DFT-r2SCAN run on a-InGaZnO (In:Ga:Zn = 2:1:1), In atom (bonded to 6 O; 3.83 Å from the defect) at an O vacancy (charge +2; the missing O was bonded to 2 In and 1 Zn; nearest metals In at 2.5 Å, In at 2.5 Å, Zn at 2.6 Å, Ga at 2.7 Å and Ga at 3.4 Å) (remark: such values missed their lab check, which had only other elements; a learned potential made the glass) finished: ¹¹⁵In quadrupole coupling C_Q (eQV_zz/h) = 128 MHz, EFG asymmetry parameter η = 0.32
DFT-HSE06 run on silicon vacancy close to the Si(001)/HfO2 interface, in Si, d = 8.5 Å from interface 1 (top Si(001) face/HfO2), site CN = 4 (Si) (remark: one site in one model; the defect moves or rebonds away from this site; not converged with the cell's size; this method missed its lab check; includes rebonding) finished: unrelaxed charge transition level (-1 → -2, initial-state geometry) with respect to the valence band top of Si = 1.38 eV, lattice relaxation energy following the vertical -1 → -2 transition = 0.35 eV, unrelaxed charge transition level (-2 → -1, initial-state geometry) with respect to the valence band top of Si = 0.76 eV, lattice relaxation energy following the vertical -2 → -1 transition = 0.27 eV, ΔQ between the relaxed geometries of charge states -1 and -2 = 3.8 amu^½ Å
ωB97M-V//ωB97X-D3(BJ) run on gaseous ReMe⁺, sextet, cation of: methylrhenium finished: electronic energy difference, doublet minus sextet = 0.55 eV
r2SCAN+rVV10 run on isolated C adatom on W(110) finished: shortest distance to an W atom at the most stable adsorption site = 1.99 Å, vertical distance above the outermost atom of the clean surface, at the minimum-energy site = 0.44 Å, atoms-in-molecules (AIM) charge at the lowest-energy site = -1.54 e, magnitude of the adatom's Hirshfeld magnetic moment (spin only) at the lowest-energy site = 0.00 Bohr magnetons
RPBE run on isolated Ir adatom on Ni(111) (remark: the same calculation in r2SCAN+rVV10 missed its lab check on barriers) finished: adatom migration barrier for hopping in the most favorable direction = 0.055 eV
r2SCAN on r2SCAN+rVV10 geometries run on monoclinic ZrO2(-111) hydroxylated to 4.5 bridged OH groups/nm², surface O atom (bonded to 2 H and Zr; donating 2 H bonds to O; 0.6 Å above the adsorbate-free surface's top heavy atom) beside reacted HCOOH (split into CHO2 (on Zr) and H (on O)), adsorption density 0.75 nm⁻² (remark: other products may be lower) finished: Bader atomic charge q(O) in the electronic ground state = -1.32 e, O Bader charge (core-hole state, incl. hole charge) = -1.06 e
DFT (LDA) run on wurtzite Al0.75Sc0.25N with Y on 16.7% of the cation sites, (0001) film at 0% biaxial strain, one quasi-random Al28Sc12Y8N48 cell (remark: not checked against measurements) finished: ε11^S (static, ⊥ c) = 10.69, c-axis static dielectric constant, strain-clamped = 15.21
DFT-r2SCAN run on melt-quenched amorphous InGaZnO4 (quench rate 270 K/ps), Ga atom (bonded to 4 O; 3.11 Å from the defect) at an O vacancy holding one H (charge -1; as H on metal; the missing O was bonded to 2 In, 1 Ga and 1 Zn; nearest metals Zn at 1.8 Å, In at 1.8 Å, Ga at 1.9 Å, In at 2.7 Å and Ga at 3.3 Å) (remark: such values missed their lab check; a learned potential made the glass; it may ionize in a larger cell; metals trap two of the electrons, and in HSE06 such forms are almost never as stable as charge +1; includes a lasting rearrangement of the glass) finished: ⁷¹Ga quadrupole coupling constant (C_Q) = -13.5 MHz, EFG asymmetry parameter η = 0.48
transition-state theory on optB88-vdW//r2SCAN+rVV10 run on bare Ru(0001), tetrakis(dimethylamido)hafnium adsorbed on a full inhibitor layer of 2,2,6,6-tetramethyl-3,5-heptanedione (enol) (bound by Hthd → C11H19O2* + ½ H2; 1.9 per nm²), 1.57 nm² cell, gas at 10 Pa (remark: not checked against measurements; with estimated vibrations) finished: lg θeq for molecular adsorption at 250 °C, with no reactions considered = -7.7
RPBE//r2SCAN+rVV10 run on β-ZrF4(100) with one added ZrF4 unit, reaction Zr(C2H5)* + 3 F* → ZrF3(C2H5)(g) at the added Zr atom (originally bonded to 6 F), 1.54 nm² cell (remark: not checked against measurements) finished: energy cost of releasing the etch product from the surface into the gas phase = -0.11 eV
r2SCAN+rVV10 run on originally adsorbate-free Si(100) with buckled dimer rows in p(2×2) order, with 0.8 HCl nm⁻² added by adsorption, 1.18 nm² slab cell finished: mean Bader charge of added Cl bonded to 1 Si = -0.78 e, mean Cl-Si bond length for added chlorine bonded to 1 Si = 2.078 Å
DFT-r2SCAN run on Hf0.5Zr0.5O2, tetragonal, S.G. P42/nmc, 3.12% of cation sites occupied by C, cell and ions relaxed to zero stress, single Zr16Hf15CO64 SQS cell (remark: the same calculation in r2SCAN+rVV10 missed its lab check; the tetragonal cell is distorted, and is tetragonal only on average) finished: energy difference from the polar Pca2_1 phase, E − E(Pca2_1) = 38.4 meV per formula unit
r2SCAN+rVV10//rev-vdW-DF2 run on adsorbed C6H6 on the (110) surface of molybdenum, slab cell with a surface area of 1.12 nm² (remark: not checked against measurements; a forced packing, past saturation) finished: average adsorption energy per adsorbate at a coverage of 3.6 nm⁻² (negative if bound) = -1.66 eV
rev-vdW-DF2//r2SCAN+rVV10 run on clean (100) surface of TiN, reaction MoO2Cl2 → MoO2Cl* + Cl* at a full inhibitor layer of butylamine (bound by BuNH2 → C4H10N* + ½ H2; 5.6 per nm²), in-plane cell area 1.78 nm² (remark: not checked against measurements; the inhibitors move aside, over an unknown barrier) finished: energy change of reaction from isolated reactants to adsorbed products = -3.16 eV
r2SCAN with spin–orbit coupling + Boltzmann transport with a constant relaxation time run on Ba3Bi4Li4 (Immm, no. 71), structure optimized with r2SCAN, axes chosen so that c > b > a (remark: the same calculation in r2SCAN missed its lab check on Hall coefficients for a constant mean free path; without dispersion, so weakly bound layers or chains may lie too far apart; so anisotropic that a polycrystal's value can lie far from the mean) finished: low-field Hall coefficient R0 for H ∥ a at T = 295 K = 27.6 ×10⁻¹⁰ m³/C, ordinary low-field Hall coefficient RH for B ∥ b at 295 K (negative for electrons) = 134 ×10⁻¹⁰ m³/C, RH (ordinary, B → 0, B ∥ c, T = 295 K, negative if electron-like) = -5.68 ×10⁻¹⁰ m³/C, direction-averaged initial slope dρ_H/dB of the ordinary Hall resistivity at 295 K (negative if electron-like) = 52.0 ×10⁻¹⁰ m³/C
BEEF-vdW on rescaled rev-vdW-DF2 geometries run on atomic Cl on the Si-terminated C54-TiSi2(111) surface, axes a < b < c, 1.5 Cl atoms/nm², most stable site (remark: the same calculation in rev-vdW-DF2 missed its lab check on pure metals; the clean surface is partly reconstructed) finished: adsorption energy (Cl taken from gaseous HCl minus ½ H2, negative if exothermic) = -0.89 eV